First-principles data

reactant complex of the gas-phase oxidative addition Rh(EtCp) + CH3CH2I → Rh(C2H5)(EtCp)I, spin multiplicity 3 by ωB97X-D3(BJ) => C-I distance (bond that the reaction breaks) 2.13 Å, C-I Mayer bond order (bond that the reaction breaks) 1.00, Rh-C distance (bond that the reaction forms) 3.69 Å, Rh-C Mayer bond order (bond that the reaction forms) 0.00, Rh-I distance (bond that the reaction forms) 2.60 Å, Rh-I Mayer bond order (bond that the reaction forms) 0.57
the reactant complex of the gas-phase oxidative addition NbCp(CO)3 + CH3CH2I → Nb(C2H5)CpI(CO)3, singlet by ωB97X-D3(BJ) => C-I distance (bond that the reaction breaks) 2.14 Å, C-I Mayer bond order (bond that the reaction breaks) 0.98, Nb-C distance (bond that the reaction forms) 4.01 Å, Nb-C Mayer bond order (bond that the reaction forms) 0.00, Nb-I distance (bond that the reaction forms) 2.81 Å, Nb-I Mayer bond order (bond that the reaction forms) 0.61
gas-phase CH3CH2I activation by Ir(CH2CHCH2)(CO)3 through oxidative addition to yield Ir(CH2CHCH2)(C2H5)I(CO)3 by ωB97X-D3(BJ) => C-I distance (broken bond, in the product) 3.44 Å, C-I Mayer bond order (broken bond, in the product) 0.03, Ir-C distance (new bond in the product) 2.15 Å, Ir-C Mayer bond order (new bond in the product) 0.79, Ir-I distance (new bond in the product) 2.71 Å, Ir-I Mayer bond order (new bond in the product) 0.67